G0W0@ωB97X-D3(BJ)//ωB97X-D3(BJ) gives gaseous W(tBu)F5 (name: (tert-butyl)pentafluorotungsten) (remark: not checked against measurements) a binding energy of the occupied level numbered 7 from the HOMO, degenerate sets counted once of 15.1 eV, a binding energy of the occupied level numbered 8 from the HOMO, degenerate sets counted once of 15.4 eV, a binding energy of the occupied level numbered 9 from the HOMO, degenerate sets counted once of 15.7 eV, a binding energy of the occupied level numbered 10 from the HOMO, degenerate sets counted once of 15.8 eV, a binding energy of the occupied level numbered 11 from the HOMO, degenerate sets counted once of 16.0 eV and a binding energy of the occupied level numbered 12 from the HOMO, degenerate sets counted once of 16.4 eV.